* cubic Ag (Fm-3m, cubic), rhodium at a substitutional site: r²SCAN q_Bader(Rh) -0.23 e, atomic magnetic moment of rhodium 0 μ_B, minimum Rh-Ag distance 2.87 angstrom
* trigonal Ta2C (P-3m1, trigonal), diffusion of interstitial rhodium: r²SCAN QTAIM (Bader) net atomic charge of Rh at the saddle point -0.92 e, transition-state rhodium magnetic moment 0 μ_B, V_rel (saddle point) 22.9 Å³, minimum Rh-C distance at the transition state 2.02 angstrom, minimum Rh-Ta distance at the transition state 2.16 angstrom
* Rh atom dissolved interstitially in amorphous La2O3, total cell charge +3, mean over cells of the lowest-energy site: r²SCAN (remark: a learned potential made the glass) QTAIM charge of Rh 1.09 e, total spin moment M_tot 1.3 μ_B
* an extra Rh atom in amorphous TiO2, charge +1, mean over cells: r²SCAN (remark: a learned potential made the glass) Rh Bader charge, initial configuration of migration 0.69 e, total magnetization at the starting point of the migration path 0.0 μ_B, d_min(Rh–X), X = any atom, migration initial state 1.97 angstrom, E_strain(IS) of the amorphous host, migration 1.04 eV
* Rh atom dissolved interstitially in amorphous Al3O3N, total cell charge +2, mean over cells of the lowest-energy site: r²SCAN (remark: a learned potential made the glass) QTAIM charge of Rh 0.55 e, total spin moment M_tot 1 μ_B